Simulation summary

The etch step *GeF2 + *O + HF(g) + H2O(g) → *GeF2-F + *O-H + H2O(g) (HF splitting its H-F bond over GeF2 and O, with H2O as the proton's relay) on fluorinated rutile GeO$_{2}$(110) with 5.6 terminal and 5.6 bridging F per nm² (r(Ge–O) 1.84, 1.84, 1.86 and 1.86 Å, r(Ge–F) 1.92 and 1.92 Å in the initial state, 1.07 nm² cell) was studied in HSE06-D3(BJ)//r2SCAN+rVV10 (remark: not checked against measurements; other bonds change too; sensitive to the slab's thickness), where its overall reaction energy (isolated reactants to isolated products) equals 1.30 eV. Within optB88-vdW//rev-vdW-DF2, the ZrBr–Br bond-breaking step ZrBr$_{2}$* → ZrBr* + Br* on Al-terminated D023-ZrAl$_{3}$(110) (remark: this method puts whole depositions too far uphill) is found to have a ΔE$_{rxn}$ (species adsorbed separately) of 0.09 eV. Within r2SCAN+rVV10//rev-vdW-DF2, SiF$_{2}$I$_{2}$* ⟶ SiF$_{2}$I* + I* on the Si-terminated ZrSi$_{2}$(021) surface (c < a < b) (remark: not checked against measurements) is found to have a ΔE$_{rxn}$ (species adsorbed separately) of -1.93 eV. The reaction Nb-O + H2 → Nb-H + H-O of one molecule with one Nb-O bond in Nb$_{2}$O$_{5}$ (amorphous) (single 3.99 Å bond picked for low TS energy, attacked Nb 6-fold coordinated by O, leaving O 2-fold coordinated by Nb with its other bonds at 55° and 167° to this one) was studied in rev-vdW-DF2 on r2SCAN+rVV10 geometries (remark: the same calculation in r2SCAN+rVV10 missed its lab check on reaction energies; a learned potential made the glass; other bonds change too; the search is unsure in glasses with a metal; reducing the cations instead may be far more favourable; the attacked bond doesn't fully break; counted from a lower form of the glass), where its product-state energy with the free molecule plus empty glass as the zero of energy (negative = more stable) equals 0.41 eV. *CH$_{3}$OH → *CH$_{2}$OH + *H on C$_{2}$H$_{5}$*-precovered Ru(0001), 5.9 C$_{2}$H$_{5}$* nm⁻² (A = 1.02 nm²) was studied in r2SCAN+rVV10//rev-vdW-DF2 (remark: not checked against measurements), where its ΔE$_{rxn}$ (species adsorbed separately) equals 0.09 eV. the reaction SiHBr* → SiBr* + H* on Mo/Si-terminated tetragonal MoSi2(110) was studied in RPBE//rev-vdW-DF2 (remark: not checked against measurements), where its ΔE$_{rxn}$ (species adsorbed separately) equals 0.21 eV. Within r2SCAN+rVV10//rev-vdW-DF2, Mo(CH$_{2}$CHCHCH$_{2}$)$_{2}$(CH$_{2}$CHCHCH)(ads) → Mo(CH$_{2}$CHCHCH$_{2}$)$_{2}$(ads) + CH$_{2}$CHCHCH(ads) on Mo(110) (remark: this method puts whole depositions too far uphill) is found to have a ΔE$_{rxn}$ (species adsorbed separately) of 0.13 eV. the reaction cyclo[C(CHC)CCHCHCH]* → cyclo[C(CH)CCHCHCH]* + C* on Al-terminated Ni2Al3(10-11) was studied in rev-vdW-DF2 (remark: not checked against measurements), where its ΔE$_{rxn}$ (species adsorbed separately) equals -0.11 eV. the reaction CH3NH* → CH3N* + H* on Al-terminated NiAl(100) was studied in optB88-vdW//rev-vdW-DF2 (remark: not checked against measurements), where its ΔE$_{rxn}$ (species adsorbed separately) equals 0.12 eV. Within RPBE//r2SCAN+rVV10, the etch step (*Si)Si(OH)3 + H2O(g) → *SiH + Si(OH)4(g) (H2O breaking the last Si-Si back bond; once the site has reacted with 2 H2O) on slab of Si(110) whose top-layer atoms are each capped with one H (in-plane cell area of 1.25 nm²) (remark: not checked against measurements; may include the relief of strain in an etched pit) is found to have an overall reaction energy (isolated reactants to isolated products) of -3.36 eV, a reaction energy from separated reactants to adsorbed products of -3.14 eV and an energy required to desorb the volatile reaction product of -0.22 eV. Within RPBE//rev-vdW-DF2, CH$_{2}$CCHCHCHCCH* → CHCCHCHCHCCH* + H* on Rh(100) (remark: not checked against measurements) is found to have a ΔE$_{rxn}$ (species adsorbed separately) of -0.37 eV. Al(CH$_{3}$)$_{3}$(a) → Al(CH$_{3}$)$_{2}$(a) + CH$_{3}$(a) on Al-terminated Al$_{3}$Ti(110) with 3.6 adsorbed N(CH$_{3}$)$_{2}$ per nm² (A = 1.4 nm²) was studied in optB88-vdW//rev-vdW-DF2 (remark: this method puts whole depositions too far uphill; an adsorbed state may be short-lived; it may split as it lands; the layer rearranges into a higher form than its reference, and a lower one may exist), where its ΔE$_{rxn}$ (species adsorbed separately) equals -0.07 eV.